Calculated properties

At the r2SCAN0 level, Mg2CdZnS4 (Cm, monoclinic) (Cm configuration) (remark: doubtful: it includes the strain energy of another functional's geometry) shows a total-energy difference E − E(ordered R3m) of -10.45 meV atom⁻¹.

At the PBEsol+D3(BJ) level, Mg3HgTeSe3 (Imm2, orthorhombic) (remark: doubtful: it includes the strain energy of another functional's geometry) shows a total-energy difference E − E(ordered R3m) of 2.343 meV atom⁻¹.

According to PET-MAD-S 1.6 (machine-learned potential), RaSrSTe (P21/m) (Pm order with 50% unlike pairs) has a total-energy difference E − E(ordered R3m) of -6.366 meV atom⁻¹.

At the GGA-PBEsol level, Rb3TaSeTe3 (Cm, monoclinic) (Cm ordering, 53% unlike pairs) (remark: doubtful: a label or description may not fit the structure that was computed) shows a total-energy difference E − E(ordered R3m) of -2.584 meV atom⁻¹.